Simulation summary

AlSb (space group F-43m, #216), Al-site Zn, net charge -1 e by r²SCAN -> Zn off-site displacement Δr 0.00 angstrom